Simulation summary

Mg2PCl [No. 160] (biaxially strained by +2.4% in the (0001) plane) was studied in GGA-PBE, where its E_strained − E_unstrained equals 8.252 meV atom⁻¹ and its half-trace of the in-plane stress tensor (compression negative) equals 2.063 GPa. Within PET-OMat-S (machine-learned potential), Cs3SbAsCl9 [No. 156] is found to have a wavenumber of the lowest-lying optical phonon at the Brillouin zone centre (negative if imaginary) of 21.01 1/cm. RbBe2BO3F2 [R32] was studied in GGA-PBE, where its mh* (harmonic average over directions) equals 2.654 mₑ. InYN2 [No. 164] (at the lattice parameters of YScN2) was studied in GGA-PBEsol (remark: without LO-TO splitting), where its highest Γ-point phonon frequency equals 614 1/cm. Within rigid-ion Morse (force field), ordered Ge0.75Si0.25O2 [No. 25] is found to have a mean atomic volume of 9.1 Å3/atom. ZrSiC2 [No. 156] (P3m1 site ordering, fraction of unlike pairs = 12%) was studied in PET-OMAD-S (machine-learned potential), where its ΔE vs. P63mc order equals -71.67 meV atom⁻¹. Hf2SrBaO6 [No. 44] (strained +3.38% in shear between [100] and [010]) was studied in MACE-MPA-0 (machine-learned potential), where its E_strained − E_unstrained equals 4.554 meV atom⁻¹ and its shear component of the stress tensor equals 2.995 GPa. WC-type molybdenum phosphide (biaxially strained by -2.4% in the (0001) plane) was studied in SevenNet-l3i5 (machine-learned potential), where its wavenumber of the lowest-lying optical phonon at the Brillouin zone centre (negative if imaginary) equals 341.7 1/cm.